Computed values

Calculations on an O atom (bonded to 2 Ga and 1 Zn; 3.63 Å from the defect) at interstitial H (charge -1; as a hydroxyl; nearest metals Ga at 2.2 Å, Ga at 2.3 Å, Ga at 2.6 Å, Zn at 2.7 Å and Ga at 2.8 Å) in amorphous InGaZnO4 (cooled at 270 K/ps) with DFT (r2SCAN) (remark: such values missed their lab check; a learned potential made the glass; metals trap two of the electrons, and in HSE06 such forms are almost never as stable as charge +1; includes a lasting rearrangement of the glass) yield a quadrupole coupling C_Q of ¹⁷O of 3.82 MHz and a field-gradient asymmetry η of 0.82.